Within DFT (r2SCAN), BiO6ScSr2 (Fm-3m) is found to have a theoretical direct gap E_g^dir of 2.82 eV and a theoretical energy gap including spin-orbit interaction of 2.78 eV.
SSbSc2 (R-3m) was studied in DFT (r2SCAN), where its mean Sc Bader volume equals 11.6 Å³, its mean Sb Bader volume equals 35.3 Å³ and its mean S Bader volume equals 26.7 Å³.
Within DFT (r2SCAN), Ag6MgSb (P4/mmm) is found to have a worst-axis ρ_0λ of 12.7 ×10⁻¹⁶ Ω m².
Y2Ni4InSn3 (P-4m2) was studied in DFT (r2SCAN), where its V/N equals 19.1 Å³ per atom.
Within DFT (r2SCAN), NbPTa2 (Cmcm) is found to have an optical reflectivity R at 450 nm of 52 %, an optical reflectivity R at 550 nm of 53 %, an optical reflectivity R at 633 nm of 56 % and an optical reflectivity R at 650 nm of 56 %.
AgBr6CdSc (P-31c) was studied in r²SCAN+rVV10, where its formation enthalpy equals -1.28 eV/atom.
CaI8Li3Tl3 (R-3m) was studied in r²SCAN+rVV10, where its V/N equals 35.8 Å³ per atom.
AuCa3Pd8 (R3m) was studied in DFT (r2SCAN), where its worst-axis ρ_0λ equals 17.5 ×10⁻¹⁶ Ω m².